Simulation summary

formula, symmetry, system, theory, remark, result
tantalum titanium boride (TaTiB4), P6/mmm, "neutral point defect V(Ta), 24-atom supercell", PBEsol, -, density of states N(E) averaged over approximately E_F ± 0.4 eV 0.162 states/eV per atom
TaSi4C5, P3m1, "As substituting for C (site 5 of 5), 1 in 20", PBE, -, density of states N(E) averaged over approximately E_F ± 0.4 eV 0.193 states/eV per atom
TaSiC2, P3m1, "point defect As(C) (next to 3 Si and 1 Ta), 5.56% As doping", PBEsol, -, density of states N(E) averaged over approximately E_F ± 0.4 eV 0.322 states/eV per atom
hcp lithium metal, P6_3/mmc, -, PBEsol, -, density of states N(E) averaged over approximately E_F ± 0.4 eV 0.471 states/eV per atom
LaFe4P12, Im-3, "Mn substituting for Fe, 25% Mn", LDA, -, density of states N(E) averaged over approximately E_F ± 0.4 eV 0.346 states/eV per atom; spin polarization around the Fermi energy -58.13 %; net spin magnetisation per cell 1.838 Bohr magnetons; maximum local spin moment 2.026 Bohr magnetons
strontium hafnium niobium oxide (Sr2HfNbO6), P4/mmm, -, PBE, -, density of states N(E) averaged over approximately E_F ± 0.4 eV 0.249 states/eV per atom
platinum indium antimonide (Pt6InSb), P4/mmm, -, PBEsol, -, density of states N(E) averaged over approximately E_F ± 0.4 eV 0.444 states/eV per atom
Fe3Al, Fm-3m, "Mo substituting for Fe (next to 8 Fe), 1 in 24", rSCAN, doubtful, density of states N(E) averaged over approximately E_F ± 0.4 eV 0.819 states/eV per atom; spin polarization around the Fermi energy -50.75 %; net spin magnetisation per cell 53.51 Bohr magnetons; maximum local spin moment 2.610 Bohr magnetons
Sn6Ge5Si, P1, "neutral point defect V(Ge) (site 4 of 5), 24-atom supercell", r²SCAN, -, density of states N(E) averaged over approximately E_F ± 0.4 eV 0.182 states/eV per atom
molybdenum tantalum telluride (MoTaTe4), P-6m2, "neutral point defect Te(i), 24-atom supercell", PBE, -, density of states N(E) averaged over approximately E_F ± 0.4 eV 0.306 states/eV per atom
Zr8C3N5, Cm, "point defect Si(C) (site 2 of 3), on 1 of 9 sublattice sites", PW91, -, density of states N(E) averaged over approximately E_F ± 0.4 eV 0.284 states/eV per atom
TiMoCo6, P-6m2, "neutral Co vacancy (site 1 of 2), 24-atom cell", PBEsol, -, density of states N(E) averaged over approximately E_F ± 0.4 eV 1.202 states/eV per atom
cobalt platinum silicide (CoPtSi2), Pmc2_1, "point defect Cu(Co), on 1 of 8 sublattice sites", r²SCAN, -, density of states N(E) averaged over approximately E_F ± 0.4 eV 0.242 states/eV per atom
Nb3VC2N2, P-6m2, "point defect Bi(Nb) (next to 3 C and 2 N), 8.33% Bi doping", LDA, -, density of states N(E) averaged over approximately E_F ± 0.4 eV 0.506 states/eV per atom
NbWSe2Te2, P3m1, "neutral point defect Nb(W), 24-atom supercell", revPBE, doubtful, density of states N(E) averaged over approximately E_F ± 0.4 eV 0.588 states/eV per atom
Li4Pt3Pd3B2, P21, -, LDA, -, density of states N(E) averaged over approximately E_F ± 0.4 eV 0.313 states/eV per atom
CoNiSi4, R-3m, "neutral Co-on-Ni antisite, 24-atom cell", AM05, -, density of states N(E) averaged over approximately E_F ± 0.4 eV 0.229 states/eV per atom
titanium arsenide (TiAs), P6_3/mmc, "(11-20)-oriented surface, d_slab = 7.2 Å", PBE, -, density of states N(E) averaged over approximately E_F ± 0.4 eV 0.782 states/eV per atom
CaF2-type nickel disilicide, -, -, optB88-vdW, -, density of states N(E) averaged over approximately E_F ± 0.4 eV 0.276 states/eV per atom
tantalum niobium selenide (Ta3NbSe8), P-6m2, "neutral point defect V(Ta) (site 2 of 2), 36-atom supercell", LDA, -, density of states N(E) averaged over approximately E_F ± 0.4 eV 0.558 states/eV per atom
niobium molybdenum germanide (NbMoGe4), Pmc2_1, "point defect Sn(Ge) (site 1 of 4), 12.5% Sn doping", LDA, -, density of states N(E) averaged over approximately E_F ± 0.4 eV 0.400 states/eV per atom
half-Heusler NiMnSb, F-43m, "neutral Sb vacancy, 24-atom cell", r²SCAN, -, density of states N(E) averaged over approximately E_F ± 0.4 eV 0.335 states/eV per atom; spin polarization around the Fermi energy 38.38 %; net spin magnetisation per cell 32.89 Bohr magnetons; maximum local spin moment 3.998 Bohr magnetons
hafnium zirconium titanium silicide (HfZr2TiSi4), Pm, -, WC, -, density of states N(E) averaged over approximately E_F ± 0.4 eV 0.353 states/eV per atom
tantalum molybdenum selenide (TaMoSe4), P-6m2, "point defect Br(Se) (next to 3 Ta), on 1 of 16 sublattice sites", optB86b-vdW, -, density of states N(E) averaged over approximately E_F ± 0.4 eV 0.254 states/eV per atom
NbWSSe3, Pmm2, "substitutional vanadium impurity at the Nb site (next to 4 S and 2 Se), on 1 of 4 sublattice sites", rVV10, -, density of states N(E) averaged over approximately E_F ± 0.4 eV 0.449 states/eV per atom
vanadium disulfide (VS2), P-3m1, "point defect Sb(S), 25% Sb doping", PBE, -, density of states N(E) averaged over approximately E_F ± 0.4 eV 0.683 states/eV per atom; spin polarization around the Fermi energy 10.28 %; net spin magnetisation per cell 0.754 Bohr magnetons; maximum local spin moment 0.381 Bohr magnetons
ZrNi2 intermetallic, Fd-3m, "point defect Ag(Ni), on 1 of 16 sublattice sites", PBEsol, -, density of states N(E) averaged over approximately E_F ± 0.4 eV 1.033 states/eV per atom
lanthanum indium tin germanide (La4InSnGe4), P4/m, "neutral point defect Sn(Ge), 30-atom supercell", r²SCAN+SOC, -, density of states N(E) averaged over approximately E_F ± 0.4 eV 0.438 states/eV per atom
Hf4C3N, R-3m, "neutral point defect V(N), 32-atom supercell", PBE, -, density of states N(E) averaged over approximately E_F ± 0.4 eV 0.182 states/eV per atom
Mo3Re intermetallic, P4/mmm, -, r²SCAN, -, density of states N(E) averaged over approximately E_F ± 0.4 eV 0.764 states/eV per atom
Ti3Nb2N5, I4/mmm, "P substituting for N (next to 6 Ti), 20% P", PBEsol, -, density of states N(E) averaged over approximately E_F ± 0.4 eV 0.445 states/eV per atom
TaMo intermetallic, Pm-3m, -, PBEsol, -, density of states N(E) averaged over approximately E_F ± 0.4 eV 0.675 states/eV per atom; isotropically averaged Drude plasma energy 8.175 eV; ρ_0λ averaged over transport directions 6.658 10⁻¹⁶ Ω m²; enthalpy of mixing ΔH_mix with respect to pure Im-3m molybdenum and Im-3m tantalum -193.7 meV/atom